Simulation summary

Within DFT-PBEsol, Be8Se7O (P3m1) is found to have an enthalpy of formation of -0.93 eV per atom.